Calculated properties

rev-vdW-DF2 run on the reaction cyclo[C(C(C)(CH3))CHCHC(CH)CHCH]* → cyclo[C(C(C)(CH3))CHCHC(C)CHCH]* + H* on Ru(10-11) (remark: not checked against measurements) finished: reaction energy E_rxn, non-interacting separate adsorbates = -0.20 eV
ωB97M-V//r2SCAN+rVV10 run on (110)-oriented silicon terminated with one hydrogen per topmost surface atom, reaction Si-H* + BCl3 → Si-Cl* + BHCl2, slab cell with a surface area of 1.25 nm² (remark: not checked against measurements) finished: reaction energy from the separated reactants to the adsorbed products = -0.51 eV, ΔE_rxn (separated reactants → separated products) = -0.26 eV, product desorption energy = 0.25 eV
rev-vdW-DF2 run on CH2NH* fragmentation step giving CH2* + NH* on a CoSi(100) slab with an Co/Si mixed termination (remark: not checked against measurements) finished: reaction energy E_rxn, non-interacting separate adsorbates = 0.30 eV
RPBE//rev-vdW-DF2 run on loss of one O atom from adsorbed MoOBr2 to the Mo(111) surface, leaving MoBr2* and O* (remark: this method puts whole depositions too far uphill) finished: reaction energy E_rxn, non-interacting separate adsorbates = 0.03 eV
rev-vdW-DF2 on r2SCAN+rVV10 geometries run on borosilicate glass (BSG) with 4 B atoms per 15 Si atoms (Si30B8O72 cell), reaction Si-O + HF → Si-F + H-O of one molecule with one Si-O bond, lowest value found among bonds of this type (remark: the same calculation in r2SCAN+rVV10 missed its lab check on reaction energies; the glass is a bond-switching model) finished: reaction energy ΔE referenced to the isolated molecule and the bare glass, negative if favorable = -0.80 eV
optB88-vdW//rev-vdW-DF2 run on reaction AlH(CH3)2Cl* + Ir(CO)3* → Ir(CH3)(CO)3* + AlH(CH3)Cl* on the Al/Ir-terminated IrAl(110) surface (remark: this method puts whole depositions too far uphill; a bond is so stretched that an adsorbate may be little more than its pieces) finished: reaction energy E_rxn, non-interacting separate adsorbates = -0.22 eV
r2SCAN on r2SCAN+rVV10 geometries run on amorphous HfO2, reaction Hf-O + H2 → Hf-H + H-O of one molecule with one Hf-O bond, mean over 3 typical bonds (remark: the same calculation in r2SCAN+rVV10 missed its lab check on reaction energies; a learned potential made the glass; the search is unsure in glasses with a metal; at some sites the attacked bond doesn't fully break) finished: reaction energy ΔE referenced to the isolated molecule and the bare glass, negative if favorable = 2.00 eV
HSE06-D3(BJ)//r2SCAN+rVV10 run on clean Si(001)-2x1 with its in-plane lattice constant changed by +1.5%, reaction Ge (second layer) + Si (top layer) → Ge (top layer) + Si (second layer) (direct exchange between the top two layers; the two bonded atoms swap places directly, with no adatom or vacancy to help), lateral cell area of 2.44 nm² (remark: not checked against measurements; a bare dimer is flat rather than buckled in some state; on this stretched face a flat dimer may be lower) finished: net energy change on reaction, ΔE = -0.29 eV
RPBE//rev-vdW-DF2 run on HCOOH* dissociation to HCOO* + H* on CH3C/Rh(111) with 4.0 CH3C species/nm², lateral cell area: 1.01 nm² (remark: not checked against measurements) finished: reaction energy E_rxn, non-interacting separate adsorbates = -0.36 eV
rev-vdW-DF2//r2SCAN+rVV10 run on hydroxylated monoclinic ZrO2(-111) with 4.5 bridging OH nm⁻², reaction O-H* + MoOCl4 → O-MoOCl3* + HCl, slab cell with a surface area of 1.33 nm² (remark: not checked against measurements) finished: ΔE_rxn (separated reactants → separated products) = -1.96 eV
rev-vdW-DF2 run on surface reaction CH3C(C)N_ads → CH3CC_ads + N_ads on NiAl(110), Al/Ni termination (remark: not checked against measurements) finished: reaction energy E_rxn, non-interacting separate adsorbates = 0.04 eV
PBE0-D3(BJ) on r2SCAN+rVV10 geometries run on vitreous In2O3, reaction In-O + HF → In-F + H-O of one molecule with one In-O bond, single site chosen for a low-energy product: bond length 2.05 Å, In under attack bound to 5 O, departing O bound to 3 In with angles of 100° and 141° to that bond (remark: the same calculation in r2SCAN+rVV10 missed its lab check on reaction energies; a learned potential made the glass; other bonds change too; the search is unsure in glasses with a metal; the molecule falls apart with no barrier; the attacked bond doesn't fully break) finished: reaction energy ΔE referenced to the isolated molecule and the bare glass, negative if favorable = -1.24 eV
r2SCAN+rVV10//rev-vdW-DF2 run on the reaction Al(acac)(CH3)* → Al(CH3)* + acac* on Al/Co-terminated CoAl(110), acac: acetylacetonate (remark: this method puts whole depositions too far uphill; the program warned about an electronic state; the slab's lower magnetic state isn't used) finished: reaction energy E_rxn, non-interacting separate adsorbates = 0.32 eV
rev-vdW-DF2 run on loss of one Cl atom from adsorbed SiHCl to the W(110) surface, leaving SiH* and Cl* (remark: not checked against measurements) finished: reaction energy E_rxn, non-interacting separate adsorbates = -0.84 eV
rev-vdW-DF2 run on CCN* → CN* + C* on Ir(111) (remark: not checked against measurements) finished: reaction energy E_rxn, non-interacting separate adsorbates = 0.16 eV
rev-vdW-DF2//r2SCAN+rVV10 run on amorphous SiO2 with 4.1 OH/nm², reaction [C2H3O2]* + RuCp2 → C5H5* + [C2H3O2]Ru(C5H5) (RuCp2 = bis(cyclopentadienyl)ruthenium) at a full inhibitor layer of acetic acid (bound by AcOH + OH* → C2H3O2* + H2O; 3.4 per nm²), slab cell with a surface area of 1.45 nm² (remark: not checked against measurements; one patch of a glass that a learned potential made; the separated products may be too high; the slab has a lower form) finished: ΔE_rxn (separated reactants → separated products) = 2.59 eV
optB88-vdW//rev-vdW-DF2 run on WO2F2(a) → WO2F(a) + F(a) on the Si-terminated (112) face of the tetragonal polymorph of WSi2 (remark: this method puts whole depositions too far uphill) finished: reaction energy E_rxn, non-interacting separate adsorbates = -0.75 eV
optB88-vdW//rev-vdW-DF2 run on SiI3N(CH3)2* → N(CH3)2* + SiI3* on the Si-terminated ZrSi2(021) surface (c < a < b) (remark: not checked against measurements) finished: reaction energy E_rxn, non-interacting separate adsorbates = -1.30 eV
r2SCAN+rVV10//rev-vdW-DF2 run on SiH2Cl(ads) → SiH2(ads) + Cl(ads) on Si-terminated Mo3Si(110) (remark: not checked against measurements) finished: reaction energy E_rxn, non-interacting separate adsorbates = -0.10 eV
r2SCAN+rVV10//rev-vdW-DF2 run on reaction Si2H6* → SiH3SiH2* + H* on Si-terminated CoSi2(111) precovered with 5.4 SiCl per nm², lateral cell area: 1.12 nm² (remark: not checked against measurements) finished: reaction energy E_rxn, non-interacting separate adsorbates = -1.00 eV
rev-vdW-DF2 run on the reaction CH3CH2CH2* → CH3CHCH2* + H* on Cu(111) (remark: not checked against measurements) finished: reaction energy E_rxn, non-interacting separate adsorbates = 0.02 eV
RPBE//rev-vdW-DF2 run on SiH3Cl* → SiH3* + Cl* step on ruthenium/silicon-terminated CsCl-type RuSi(110) (remark: not checked against measurements) finished: reaction energy E_rxn, non-interacting separate adsorbates = 0.48 eV
ωB97M-V//r2SCAN+rVV10 run on amorphous Al2O3 with 7.2 OH/nm², reaction O-H* + Mo(NtBu)2(NMe2)2 → O-Mo(NtBu)2(NMe2)* + HNMe2 (Mo(NtBu)2(NMe2)2 = bis(tert-butylimido)bis(dimethylamido)molybdenum) at a full inhibitor layer of (dimethylamino)trimethylsilane (bound by SiMe3(NMe2) + H* → SiC3H9* + C2H7N; 2.7 per nm²), less one molecule per cell,, slab cell with a surface area of 1.11 nm² (remark: not checked against measurements; a surface atom is drawn up, over an unknown barrier; one patch of a glass that a learned potential made; the slab has a lower form) finished: reaction energy from the separated reactants to the adsorbed products = -1.39 eV, ΔE_rxn (separated reactants → separated products) = -0.99 eV
rev-vdW-DF2 run on the reaction NH3* + F* → NH2* + HF* on Si-terminated C54-TiSi2(111) (remark: not checked against measurements) finished: reaction energy E_rxn, non-interacting separate adsorbates = 0.84 eV